PtPdSi2 (space group Pmn21, No. 31) (+1.6% biaxial strain in the (001) plane) was studied in DFT (LDA), where its N(E) within ~0.2 eV of EF equals 0.228 states/eV per atom, its strain energy equals 6.197 meV/atom and its avg. in-plane stress (+ = tension) equals 4.164 GPa.

Mg3Cu3P4 (space group P-43m) (on the lattice of Mg3Cu3As4) was studied in DFT (LDA), where its N(E) within ~0.2 eV of EF equals 0.540 states/eV per atom.

Within DFT-PBE, Ta2VC3 (space group Immm, No. 71) (+2.4% biaxial strain in the (100) plane) is found to have a N(E) within ~0.2 eV of EF of 0.446 states/eV per atom.

AlNbAs2Cl2 (space group P2/m, No. 10) was studied in PBE+D3(BJ) (remark: doubtful), where its N(E) within ~0.2 eV of EF equals 0.480 states/eV per atom.

MoNbN (space group P3m1, No. 156) (on the lattice of TaNbN) was studied in DFT-PBE, where its N(E) within ~0.2 eV of EF equals 0.676 states/eV per atom and its average Fermi velocity equals 5.177 10⁵ m/s.

AgCuAl4 (space group Cmmm, No. 65) was studied in DFT-r2SCAN, where its N(E) within ~0.2 eV of EF equals 0.269 states/eV per atom.

Within DFT-r2SCAN, AgAl (space group Pm) is found to have a N(E) within ~0.2 eV of EF of 0.264 states/eV per atom.

TiTaO4 (space group I-4m2) (+2% uniaxial strain along [100]) was studied in revPBE, where its N(E) within ~0.2 eV of EF equals 0.578 states/eV per atom, its spin polarization near the Fermi level equals 86.27 % and its largest local spin magnetic moment μ_spin equals 0.668 Bohr magnetons.

HfReSe4 (space group P2/m, No. 10) (at 4 GPa) was studied in PBE+D3(BJ), where its N(E) within ~0.2 eV of EF equals 0.476 states/eV per atom.

HfTiSi2 (space group Pmc21, No. 26) (-1% uniaxial strain along [010]) was studied in DFT-PBEsol, where its N(E) within ~0.2 eV of EF equals 0.264 states/eV per atom, its strain energy equals 1.490 meV/atom and its uniaxial stress σ (positive in tension) equals -2.880 GPa.

BaCu (space group P63/mmc, No. 194) was studied in revPBE, where its N(E) within ~0.2 eV of EF equals 0.618 states/eV per atom.

InGe (space group F-43m) was studied in DFT-PBEsol, where its N(E) within ~0.2 eV of EF equals 0.664 states/eV per atom, its average Fermi velocity equals 6.987 10⁵ m/s, its single-crystal elastic constant C11 equals 42.35 GPa, its single-crystal elastic constant C12 equals 46.21 GPa and its single-crystal elastic constant C44 equals -1.07 GPa.

Li2Ca4AgCd (space group R-3m, No. 166) was studied in DFT-r2SCAN, where its N(E) within ~0.2 eV of EF equals 0.855 states/eV per atom.

gamma-TiH (space group P42/mmc) (-2.4% biaxial strain in the (001) plane) was studied in TPSS (remark: doubtful: the k-mesh, or the interpolation on it, may be too coarse), where its N(E) within ~0.2 eV of EF equals 0.542 states/eV per atom.

Cu6Ir3Pt (space group P-6m2, No. 187) (-1.2% biaxial strain in the (0001) plane) was studied in PW91, where its N(E) within ~0.2 eV of EF equals 0.899 states/eV per atom.

Within DFT-PBE, CaTaO3 (space group Pm-3m) (+1.5% uniaxial strain along [110]) is found to have a N(E) within ~0.2 eV of EF of 0.227 states/eV per atom.

Within DFT (LDA), TaNbMo2 (space group Pmmm, No. 47) (+1.5% shear strain between [010] and [001]) is found to have a N(E) within ~0.2 eV of EF of 0.615 states/eV per atom, an average Fermi velocity of 7.231 10⁵ m/s, a strain energy of 1.226 meV/atom and a shearing stress of 1.733 GPa.

Bi2CoNiO6 (space group P4mm, No. 99) (-2% uniaxial strain along [001]) was studied in DFT (LDA), where its N(E) within ~0.2 eV of EF equals 0.694 states/eV per atom and its largest local spin magnetic moment μ_spin equals 0.000 Bohr magnetons.

HgSnN2 (space group R3m, No. 160) (+2.4% uniaxial strain along [11-20], other dimensions held) was studied in revPBE, where its N(E) within ~0.2 eV of EF equals 0.247 states/eV per atom, its average Fermi velocity equals 1.898 10⁵ m/s, its strain energy equals 3.989 meV/atom and its uniaxial stress σ (positive in tension) equals 3.025 GPa.

Within BLYP, Ru2Ir2Co (space group R3m) (+1.5% uniaxial strain along [0001]) is found to have a N(E) within ~0.2 eV of EF of 1.131 states/eV per atom, a spin polarization near the Fermi level of -9.63 % and a largest local spin magnetic moment μ_spin of 1.346 Bohr magnetons.

Mg5Pb (space group R32) was studied in DFT (LDA) (remark: doubtful), where its N(E) within ~0.2 eV of EF equals 0.473 states/eV per atom.

Within PBE+D3(BJ), MoCTe (space group Cmc21) is found to have a N(E) within ~0.2 eV of EF of 0.528 states/eV per atom.

Within DFT-PBEsol, CuPt2O3 (space group I4/mmm, No. 139) is found to have a N(E) within ~0.2 eV of EF of 0.582 states/eV per atom.

LaCuGe (space group P63/mmc) was studied in DFT-PBEsol (remark: doubtful), where its N(E) within ~0.2 eV of EF equals 0.268 states/eV per atom.